DFT results

non-crystalline SiO₂ with 4.1 surface OH groups per square nanometer, RuO4 adsorbed on a full inhibitor layer of HCOOH (bound by HCOOH + OH* → CHO2* + H2O; 4.1 per nm²), lateral cell area 1.45 nm², under 10 Pa of gas | transition-state theory on r2SCAN+rVV10 (remark: not checked against measurements; one patch of a glass that a learned potential made; the slab has a lower form; with estimated vibrations) | lg θ_eq for molecular adsorption at 250 °C, with no reactions considered -5.2